{"formula": "cubic BN", "case": "Si at the N position, charge -1", "xc": "DFT-r2SCAN", "Si–B interatomic distance (4 closest B neighbours) [Å]": 1.79, "Si–B stretching force constant for the 4 nearest B neighbors [eV/Å²]": 27.1}